Calculated properties

We ran rev-vdW-DF2 on the band of the Si-H stretch of SiH2 bonded to two O (the lower in wavenumber of 2 such; one mode per cell) at the reacting site after the step O-H* + O-SiH2(NHtBu)* → (O)2SiH2* + tBuNH2 (earlier: SiH2(NHtBu)2 binds at O-H and loses NHtBu as tBuNH2) on OH-terminated amorphous InGaZnO4 (6.9 OH nm⁻²) (A_cell = 1.2 nm²) (remark: one small patch, and a learned potential made the glass; the product may have lower forms) and found that its mean length of the stretching bonds is 1.510 Å. We ran DFT (r2SCAN) on Al0.75Sc0.25N (wurtzite), Si content 6.25% of cation sites, compensating cation vacancies 2.08% of cation sites ((0001)-oriented film at -2% epitaxial strain, biaxial, one Al32Sc12Si3N48 special quasirandom structure, uniform switching through the hexagonal layered (h-BN-type) phase) (remark: the same calculation in r2SCAN+rVV10 missed its lab check; real films switch at far lower fields) and found that its intrinsic coercive field from the path's steepest slope (forward) is 34.8 MV/cm and its intrinsic coercive field from the path's steepest slope (backward) is 36.0 MV/cm. When a B atom (in BH3; bonded to 3 H, and to 2 Si of the surface) of reacted BH3 (inserted into a surface Si-Si bond) on dimerized Si(100) (2×1) with a monolayer of Cl, one on each dimer atom (surface coverage 0.85 nm⁻²) is calculated with HSE06 ΔSCF on r²SCAN+rVV10 geometries (remark: not checked against measurements; other products may be lower), the core-level B 1s binding-energy shift (relative to B bonded to 3 H in gaseous BH3) is -4.04 eV. When an In atom (with a share of the trapped electrons; neighbours O at 2.12, 2.15 and 2.22 Å; nearest metal In at 2.82 Å; 1.8 Å from the defect) at an O vacancy with one H 2.6 Å away (charge -1; as H on metal; the missing O was bonded to 4 In; the metals nearest to the vacant site are In at 1.8 Å, In at 2.1 Å, In at 2.3 Å, In at 3.0 Å and In at 3.9 Å) in non-crystalline In2O3 is calculated with HSE06 on r²SCAN geometries (remark: such values missed their lab check, which had only other elements; a learned potential made the glass; it may ionize in a larger cell; metals trap two of the electrons, and in HSE06 such forms are almost never as stable as charge +1), the quadrupole coupling C_Q of ¹¹⁵In is -289 MHz and the field-gradient asymmetry η is 0.29. When the Si3H8* → SiH3SiH2SiH2* + H* step on RhSi(011) with Si termination, MnP prototype, axes b < a < c, and 8.8 Cl per nm² preadsorbed (lateral cell area: 1.58 nm²) is calculated with r²SCAN+rVV10//rev-vdW-DF2 (remark: not checked against measurements), the reaction energy (each species adsorbed separately) is -1.63 eV. We ran DFT-PBEsol on a single In adatom on Hf(0001) (remark: the same calculation in r2SCAN+rVV10 missed its lab check on barriers) and found that its hopping diffusion barrier in the easiest direction is 0.140 eV. We ran HISS + one-dimensional multiphonon theory with HSE06 coupling on a gold substitutional on zinc in B4 ZnO (overall spin moment 0 μB when the defect charge is +1, 1 μB when it is 0) (remark: a lower electronic state was found; one vibration describes it poorly; near or past the s-wave limit, so it only shows fast capture; such values missed their lab check badly, and real capture can be far faster) and found that its direct multiphonon capture cross-section at 300 K (hole capture at charge 0) is 3.2e-14 cm². When gaseous HfCp2Cl2 (name: dichlorobis(cyclopentadienyl)hafnium) is calculated with binary-encounter-Bethe (BEB) theory on G0W0 levels//ωB97X-D3(BJ) (remark: not checked against measurements), the electron-impact ionization rate coefficient (Maxwellian electrons, kT = 2 eV) is 1.2e-15 m³/s, the electron-impact ionization rate coefficient (Maxwellian electrons, kT = 3 eV) is 9e-15 m³/s, the electron-impact ionization rate coefficient (Maxwellian electrons, kT = 5 eV) is 5.4e-14 m³/s and the electron-impact ionization rate coefficient (Maxwellian electrons, kT = 10 eV) is 2.6e-13 m³/s.